Simulation summary

Q: What does ωB97M-V//ωB97X-D3(BJ) give for the gas-phase dissociation TeCl(OSiMe3)⁻ → Te(OSiMe3)⁻ + Cl (remark: not checked against measurements)?
A: The E_diss at 0 K is 2.85 eV.

Task: estimate the ωB97M-V//ωB97X-D3(BJ) result for the gas-phase dissociation Co(NH2)(iPr-amd)⁺ → Co(NH2) + iPr-amd⁺ (rearranged) (iPr-amd: N,N'-diisopropylacetamidinato) (remark: not checked against measurements; a ground state's spin is unsure; spin-contaminated).
Answer: E_diss at 0 K 2.27 eV

Task: estimate the ωB97M-V//ωB97X-D3(BJ) result for the gas-phase dissociation Sc(tBu)Cl2⁻ → Sc(tBu)Cl + Cl⁻ (remark: not checked against measurements).
Answer: E_diss at 0 K 3.00 eV

Q: What does ωB97M-V//ωB97X-D3(BJ) give for the gas-phase dissociation As(NEtMe)2(OH)⁺ → As(NEtMe)(OH) + NEtMe⁺ (rearranged) (remark: not checked against measurements)?
A: The E_diss at 0 K is 0.42 eV.

Q: What does ωB97M-V//ωB97X-D3(BJ) give for the gas-phase dissociation Co2(CO)8⁻ → Co(CO)4⁻ + Co(CO)4 (remark: not checked against measurements; the double hybrid and the other functionals disagree; spin-contaminated)?
A: The E_diss at 0 K is 0.32 eV.

Task: estimate the ωB97M-V//ωB97X-D3(BJ) result for the gas-phase dissociation Hf(NMe2)(OH)⁺ → Hf(OH) + NMe2⁺ (rearranged) (remark: not checked against measurements).
Answer: E_diss at 0 K 3.43 eV

Task: estimate the ωB97M-V//ωB97X-D3(BJ) result for the gas-phase dissociation WCl5(NEt2)⁻ → WCl5⁻ + NEt2 (remark: not checked against measurements; far from the other functionals).
Answer: E_diss at 0 K 2.26 eV

Q: What does ωB97M-V//ωB97X-D3(BJ) give for the gas-phase dissociation ScCl3(OMe2)⁻ → ScCl2(OMe2)⁻ (as loosely held pieces) + Cl (remark: not checked against measurements)?
A: The E_diss at 0 K is 5.53 eV.

Task: estimate the ωB97M-V//ωB97X-D3(BJ) result for the gas-phase dissociation As(NEt2)2(OH)⁻ → As(NEt2)(OH) + NEt2⁻ (remark: not checked against measurements; the ion is at best metastable).
Answer: E_diss at 0 K 1.26 eV

Task: estimate the ωB97M-V//ωB97X-D3(BJ) result for the gas-phase dissociation Pd(OH)(Me-amd)⁺ → Pd(OH)⁺ + Me-amd (Me-amd: N,N'-dimethylacetamidinato) (remark: not checked against measurements).
Answer: E_diss at 0 K 3.94 eV

Task: estimate the ωB97M-V//ωB97X-D3(BJ) result for the gas-phase dissociation Nb(tBu)F4⁺ → Nb(tBu)F3 + F⁺ (remark: not checked against measurements; the ion is at best metastable).
Answer: E_diss at 0 K 14.02 eV

Q: What does ωB97M-V//ωB97X-D3(BJ) give for the gas-phase dissociation Hf(NHtBu)(OMe)3⁺ → Hf(OMe)3 + NHtBu⁺ (rearranged) (remark: not checked against measurements)?
A: The E_diss at 0 K is 1.77 eV.

Q: What does ωB97M-V//ωB97X-D3(BJ) give for the gas-phase dissociation Zr(NH2)2(NMe2)⁺ → Zr(NH2)2 + NMe2⁺ (rearranged) (remark: not checked against measurements; a ground state's spin is unsure; spin-contaminated)?
A: The E_diss at 0 K is 4.21 eV.

Q: What does ωB97M-V//ωB97X-D3(BJ) give for the gas-phase dissociation Pd(NH2)(hfac)⁻ → Pd(hfac) + NH2⁻ (hfac: hexafluoroacetylacetonato) (remark: not checked against measurements)?
A: The E_diss at 0 K is 3.77 eV.

Task: estimate the ωB97M-V//ωB97X-D3(BJ) result for the gas-phase dissociation Zr(OMe)4(OMe2)⁺ → Zr(OMe)3(OMe2)⁺ + OCH3 (remark: not checked against measurements).
Answer: E_diss at 0 K 0.96 eV

Task: estimate the ωB97M-V//ωB97X-D3(BJ) result for the gas-phase dissociation Pt(OH)(acac)⁺ → Pt(OH) + acac⁺ (rearranged) (acac: acetylacetonato) (remark: not checked against measurements).
Answer: E_diss at 0 K 3.83 eV

Task: estimate the ωB97M-V//ωB97X-D3(BJ) result for the gas-phase dissociation Se(NH2)(NHtBu)⁻ → Se(NH2)⁻ + NHtBu (remark: not checked against measurements; the ion is at best metastable).
Answer: E_diss at 0 K 0.64 eV

Task: estimate the ωB97M-V//ωB97X-D3(BJ) result for the gas-phase dissociation YCp2(SiH3)⁺ (rearranged) → YCp(SiH3) + Cp⁺ (remark: not checked against measurements).
Answer: E_diss at 0 K 6.13 eV

Q: What does ωB97M-V//ωB97X-D3(BJ) give for the gas-phase dissociation Fe(C6H6)(C4H6)⁻ → Fe(C6H6)⁻ + 1,3-C4H6 (ligand: butadiene) (remark: not checked against measurements; the double hybrid and the other functionals disagree; a ground state's spin is unsure; spin-contaminated; the ion is at best metastable)?
A: The E_diss at 0 K is 1.86 eV.

Task: estimate the ωB97M-V//ωB97X-D3(BJ) result for the gas-phase dissociation Ru(vtms)(CO)4⁻ → Ru(vtms)(CO)3⁻ (rearranged) + CO (vtms: vinyltrimethylsilane) (remark: not checked against measurements).
Answer: E_diss at 0 K 0.23 eV

Task: estimate the ωB97M-V//ωB97X-D3(BJ) result for the gas-phase dissociation SbCl2(NHtBu)⁺ → SbCl(NHtBu)⁺ + Cl (remark: not checked against measurements; the ion is at best metastable).
Answer: E_diss at 0 K 1.92 eV

Task: estimate the ωB97M-V//ωB97X-D3(BJ) result for the gas-phase dissociation TaCl4(Me-amd)⁻ → TaCl4 + Me-amd⁻ (Me-amd: N,N'-dimethylacetamidinato) (remark: not checked against measurements).
Answer: E_diss at 0 K 4.34 eV

Task: estimate the ωB97M-V//ωB97X-D3(BJ) result for the gas-phase dissociation BMe2(dmp)⁺ → BMe(dmp) + CH3⁺ (dmp: 3-dimethylaminopropyl) (remark: not checked against measurements).
Answer: E_diss at 0 K 6.07 eV

Task: estimate the ωB97M-V//ωB97X-D3(BJ) result for the gas-phase dissociation MgCpCl⁺ → MgCp + Cl⁺ (remark: not checked against measurements).
Answer: E_diss at 0 K 9.16 eV